CsNiHfS₃ (cesium nickel hafnium sulfide) (Cmcm, No. 63) was studied in DFT (r2SCAN), where its shortest Ni–S bond length equals 2.26 Å, its shortest Hf–S bond length equals 2.57 Å and its shortest Cs–S bond length equals 3.48 Å.
Within DFT (r2SCAN), SrRh₃Sb₂ (strontium rhodium antimonide) (C2/m, No. 12) is found to have a worst-axis resistivity scaling figure of merit ρ_0 × λ of 76.3 ×10⁻¹⁶ Ω m².
CaYAgSe₃ (calcium yttrium silver selenide) (P2₁/m, No. 11) was studied in r2SCAN+rVV10 shifted to the HSE06 gap, where its refractive index along c* at a wavelength of 589 nm equals 2.84, its b-axis refractive index at 589 nm equals 2.88 and its refractive index n_a at 589 nm equals 2.92.
intermetallic Ba₄RhAg₂ (C2/m, No. 12) was studied in DFT (r2SCAN), where its fraction of daylight transmitted by a 10-nm-thick film equals 35 %, its spectral width of the hyperbolic regime equals 0.00 eV and its average interband dielectric loss factor ε″ over the 800–2500 nm band equals 22.